formula, space group, system, functional, remark, result
Pd₅Se₄, P2₁/c, "S atom occupying a Se lattice site (S_Se) (site 1 of 2), 1-in-16 replacement", GAM, -, mean density of states in a window of roughly ±0.4 eV centred on EF 0.482 states/eV per atom
HfCoIn5, P4/mmm, "neutral In vacancy (11-fold site), 28-atom cell", HISS, -, mean density of states in a window of roughly ±0.4 eV centred on EF 0.307 states/eV per atom
ZnFe₄Ti, F4̄3m, "Ga atom occupying a Zn lattice site (Ga_Zn), 1-in-4 replacement", GGA-PBEsol, doubtful, mean density of states in a window of roughly ±0.4 eV centred on EF 0.769 states/eV per atom; degree of spin polarisation around EF 1.71 %; total spin magnetic moment of the cell 21.98 μ_B; max. atomic spin moment ms 1.588 μ_B
AgMgCa₄, P4/mmm, "Li atom occupying an Ag lattice site (Li_Ag), 1-in-4 replacement", rev-vdW-DF2, -, mean density of states in a window of roughly ±0.4 eV centred on EF 0.885 states/eV per atom
PdIrMg₄Ge₂, P6̄m2, -, HSE, -, mean density of states in a window of roughly ±0.4 eV centred on EF 0.150 states/eV per atom; G_VRH 59.45 GPa; E_VRH 148.3 GPa; c11 217.7 GPa; c12 108.5 GPa; c13 30.55 GPa
Sn₃TiS₄Te₄, C2/m, -, r²SCAN, -, mean density of states in a window of roughly ±0.4 eV centred on EF 0.341 states/eV per atom
ZrSe₂, P6₃/mmc, "I atom occupying a Se lattice site (I_Se) (site 2 of 2), 1-in-24 replacement", rVV10, -, mean density of states in a window of roughly ±0.4 eV centred on EF 0.381 states/eV per atom
Al₃Pt₂Ir, Fmmm, -, HSE, -, mean density of states in a window of roughly ±0.4 eV centred on EF 0.168 states/eV per atom
Zr₃Hf₄N₇, C2/m, -, r²SCAN, -, mean density of states in a window of roughly ±0.4 eV centred on EF 0.312 states/eV per atom
MoZrCN, P3, "Sn atom occupying a Zr lattice site (Sn_Zr) (3-fold site), 1-in-9 replacement", TM, -, mean density of states in a window of roughly ±0.4 eV centred on EF 0.409 states/eV per atom
CaAuZnGa2, Imm2, -, MS-B86bl, -, mean density of states in a window of roughly ±0.4 eV centred on EF 0.365 states/eV per atom
MgZr3Pd12, P4/mmm, "neutral Zr vacancy (site 2 of 2), 32-atom cell", GGA-PBEsol, -, mean density of states in a window of roughly ±0.4 eV centred on EF 0.648 states/eV per atom